formula, symmetry, system, theory, remark, result
Zr2Ir, No. 62, -, r2SCAN, -, shear modulus 41 GPa; Young's modulus 112 GPa
Rh2UO6, P42/mnm, -, "an optimally tuned hybrid (PBE-based, with a spin-orbit correction)", -, "calculated excess of the least direct gap over the band gap, by the optimally tuned hybrid 0.09 eV"
Na3AsSe3(210) surface, No. 198, -, r2SCAN, -, surface energy 0.3 J/m²
Mn2TaSe6, No. 12, -, HSE06, -, calculated band gap 0.0 eV
Bi2CdO4, No. 13, -, HSE06, -, calculated band gap 2.2 eV
Rh2HfSn(112) surface, No. 139, -, the study of adsorption in HSE06+D4 (starting from r2SCAN's structures), -, adsorption energy of Cl by HSE06+D4 -2.01 eV; adsorption energy of CO by HSE06+D4 -1.61 eV; adsorption energy of Cl less that of CO by HSE06+D4 -0.40 eV
Ti3GeO8, No. 65, -, "the study of doping limits (r2SCAN, against HSE06's band edges)", -, p-type doping limit above the valence-band top 1.26 eV; n-type doping limit below the conduction-band bottom -0.03 eV
Sr2RhO3, No. 71, Si in an interstitial position (Si_i), r2SCAN, "sensitive to the k-mesh, may include the filling of a band", binding energy of one added Si atom -0.11 eV
Ti4MoTe4, No. 87, spin-paired calculation, r2SCAN, -, density 6.71 g/cm³; cohesive energy 4.44 eV/atom; states at Fermi level 0.674 per eV per atom
K2Ir3O8, C2/m, "neutral O vacancy, O-rich", r2SCAN, -, formation energy 2.7 eV
SrSmAlO4, No. 107, -, r2SCAN, -, formation energy -3.4 eV per atom
Ho5SiS4, No. 87, -, r2SCAN, -, volume 21 Å³ per atom